r²SCAN+D3(BJ) gives CaNa$_2$Se$_2$ (P$\bar{3}$m1) (on the lattice of CaAg2Se2) a calculated smallest direct gap of 3.474 eV.